{"compound": "aqueous oxidation of the Si-Si bond of Si(SiH3)2(OH)-SiH3 (a cluster model of silicon) by H2O2 with F⁻", "system": "3 additional explicit water molecules, 1 M preassociated etchant, stepwise oxidation", "method": "ωB97M-V/SMD//B3LYP-D4", "remark": "this method missed its lab check", "free energy of the pre-reaction complex with respect to the isolated reactants at 25 °C [kJ/mol]": 6.1, "relative Gibbs energy of TS1 (Si-O bond forming and H transfer, 25 °C, separated reactants taken as zero) [kJ/mol]": 67.5, "G(intermediate) − G(separated reactants) with the bond still intact at 25 °C [kJ/mol]": 64.0, "ΔG‡ of TS2 for Si–O formation with Si–Si cleavage, O–O cleavage and H transfer at 25 °C, measured from the separated reactants [kJ/mol]": 78.0, "G(product complex) − G(separated reactants) at 25 °C [kJ/mol]": -502.6}